Computed values

Within GGA-PBEsol, a substitutional cadmium impurity at the gallium site (CdGa) in CrGaPt6 (P4/mmm, #123) (1 in 4) is found to have a density of states within about 0.4 eV of the Fermi level of 0.924 states/eV per atom, a spin polarisation near the Fermi level of 43.13 %, a net spin moment of the cell of 9.036 μB and a largest spin moment on one atom of 2.515 μB.

Within DFT-LDA, GeN2Sc3 (P63/mmc, #194) is found to have a density of states within about 0.4 eV of the Fermi level of 0.230 states/eV per atom.

A neutral W-on-Si antisite (next to 2 Mo, 8 Si and 4 W) in WMoSi2 (P4mm) (32-atom cell) was studied in r²SCAN+SOC, where its density of states within about 0.4 eV of the Fermi level equals 0.359 states/eV per atom.

A substitutional scandium impurity at the titanium site (ScTi) in Si2TiZr2 (P4/mbm, #127) (1 in 6) was studied in optB88-vdW, where its density of states within about 0.4 eV of the Fermi level equals 0.847 states/eV per atom.

A substitutional antimony impurity at the tin site (SbSn) in Ag2HgLa4Sn (Pmmm, #47) (1 in 4) was studied in HSE, where its density of states within about 0.4 eV of the Fermi level equals 0.739 states/eV per atom.

Within r²SCAN, Ge6MoZr2 (C222, #21) is found to have a density of states within about 0.4 eV of the Fermi level of 0.299 states/eV per atom.

Within GGA-PBEsol, CrN3NbW (Cm, #8) is found to have a density of states within about 0.4 eV of the Fermi level of 0.309 states/eV per atom and a largest spin moment on one atom of 2.217 μB.

Within MS1, SrCaMg5Ag (Pm) is found to have a density of states within about 0.4 eV of the Fermi level of 0.515 states/eV per atom.

C2In2TiV3 (P3m1, #156) was studied in mBEEF, where its density of states within about 0.4 eV of the Fermi level equals 0.603 states/eV per atom.

Within r²SCAN, a neutral titanium vacancy (VTi) in Al5Co4Ti (P4/mmm, #123) (40-atom cell) is found to have a density of states within about 0.4 eV of the Fermi level of 0.500 states/eV per atom.

A neutral copper vacancy (VCu) (site 1 of 3) in Cu4GaSn3Sr2 (P-4m2, #115) (30-atom cell) was studied in r²SCAN, where its density of states within about 0.4 eV of the Fermi level equals 0.428 states/eV per atom.

NiRhTa2V4 (Pm, #6) was studied in AM05, where its density of states within about 0.4 eV of the Fermi level equals 1.085 states/eV per atom.